DFT results

Crystal & Space group & Case & Theory & Remark & Result \\
\hline
Al(acac)Cl2 adsorbed on Al/Cu-terminated η2-CuAl(001) (axes b < c < a) & - & acac: acetylacetonate & r2SCAN+rVV10//rev-vdW-DF2 & the same calculation in rev-vdW-DF2 missed its lab check & adsorption energy (negative if bound) -2.48 eV; formation energy (against Al(s), CH4(g), H2O(g), HCl(g) and H2(g)) -0.91 eV \\
4H-silicon carbide & - & boron on the silicon site complexed with scandium on the silicon site (B_Si–Sc_Si), 4H polytype, charge -1, spin 1/2, on the hexagonal site of Si and the quasi-cubic site of Si, about Cs symmetry, nucleus: Si with 4 C at 1.87 to 1.89 Å, 4.53 Å from the atom with the most spin, mean of 2 alike & DD-PBE0 on HSE06 geometries & the isotropic part lacks core polarization & isotropic ²⁹Si hyperfine coupling a -8.64 MHz; axial ²⁹Si hyperfine coupling b (A∥ = a + 2b) -2.10 MHz \\
Si(OSiH₃)(OH)₂–OH + H2O (aqueous Si–O cleavage assisted by H₃PO₄, SiO₂ cluster model) & - & 3 additional explicit water molecules, 1 M etchant, associative pathway, not the lowest path found & ωB97M-V/SMD//B3LYP-D4 & this method missed its lab check; the vibrations don't confirm a saddle & Gibbs energy barrier at 25 °C (largest rise from the reactants or any minimum reached first) 80.1 kJ/mol \\
H-terminated Si(110) (one H per top-layer Si atom) & - & surface Si atom (bonded to 3 Si, and to O of the adsorbate; 2.0 Å below the adsorbate-free surface's top heavy atom) beside reacted H2O2 (split into 2 × OH (on Si)), coverage 0.80 × 10¹⁴ cm⁻² & HSE06 ΔSCF on r2SCAN+rVV10 geometries & other products may be lower & core-level Si 2p3/2 binding energy (from the vacuum level of the adsorbate-free surface, calibrated to one measured line) 104.71 eV; core-level Si 2p3/2 binding-energy shift (relative to the substrate's own line) 0.75 eV \\
atomic H adsorbed on Co/Si-terminated CoSi(100) precovered with 5.1 P per nm² & - & 1.56 nm² cell & rev-vdW-DF2 & - & shortest bond from adsorbate H to surface Co 1.58 Å; shortest bond from adsorbate H to surface Si 1.73 Å \\
self-standing graphene sheet & - & one impact of a neutral 25 eV H atom, 0 K slab, normal-incidence trajectory whose line lies 1.10 Å and 1.11 Å from two C atoms at the top & r2SCAN molecular dynamics & not checked against measurements; one trajectory, not a mean & number of the slab's bonds left broken 0.00 \\
CaF₂ (calcium fluoride) & Fm3̄m & lanthanum on the calcium site complexed with sodium on the calcium site (La_Ca–Na_Ca), charge 0, atom: Na with 8 F at 2.35 to 2.51 Å, part of the defect & r²SCAN & - & Bader charge of Na (ground state) 0.91 e \\
first transition state in the aqueous cleavage of the In-O bond of In(OH)2(H2O)-OSi(OH)3 (a cluster model of a silicate of In) by HF with H3O⁺ & - & 3 further explicit waters, etchant at 1 mol/L, its parts already together, a path on which the metal first binds the new group; at this point: In-F forms & B3LYP-D4/C-PCM & - & In-O distance (bond to the leaving group) 2.058 Å; magnitude of the imaginary frequency 98 cm-1; In-F distance (forming bond) 2.603 Å; angle between the forming bond and the bond to the leaving group 87 degrees \\
GaSb(110) surface without adsorbates & - & reaction Sn (adatom) + Ga (top layer) → Sn (top layer) + Ga (adatom) (incorporation of an adatom), slab model with a 1.58 nm² lateral cell & HSE06-D3(BJ)//r2SCAN+rVV10 & not checked against measurements & incorporation energy (negative if favourable) -0.13 eV \\
α-cristobalite SiO₂(101) with single silanols (one OH per surface Si) at 4.9 per nm² & - & reaction O-SbCl2* + H → O-SbCl* + HCl (ligand's removal by a hydrogen atom; following O-H* + SbCl3 → O-SbCl2* + HCl; the grafted Sb is bonded to one O of the surface), slab model with a 1.63 nm² lateral cell & r2SCAN+rVV10 & - & H-Cl distance at the transition state (a bond that the reaction forms) 1.79 Å; Sb-Cl distance at the transition state (a bond that the reaction breaks) 2.52 Å; lower bound on the transition state's imaginary frequency 415 cm-1 \\
product complex of the gas-phase reaction Ru(C2H5)Cp(CO)2 + Si(OH)3(Si(OH)3) → Ru(Si(OH)3)(C2H5)(CO)2 + Si(OH)3(cyclo[CHCHCHCHCH]) & - & singlet; second reactant: a molecular model of an oxygen vacancy, which is an Si-Si bond; surface modeled: silica & PBE0-D3(BJ)//ωB97X-D3(BJ) & not checked against measurements & enthalpy at 298 K relative to the separated reactants -27.2 kJ/mol \\
amorphous oxide of Ga and Zn in the atomic ratio 1:1 & - & O atom (bonded to 2 Ga and 2 Zn; 3.12 Å from the defect) at interstitial H (charge -1; as H on metal; nearest metals Zn at 1.6 Å, Zn at 2.2 Å, Zn at 2.4 Å, Zn at 2.8 Å and Ga at 2.8 Å) & r²SCAN & such values missed their lab check; a learned potential made the glass; usually not the lowest form at this charge; includes a lasting rearrangement of the glass & quadrupole coupling C_Q of ¹⁷O -3.45 MHz; field-gradient asymmetry η 0.88 \\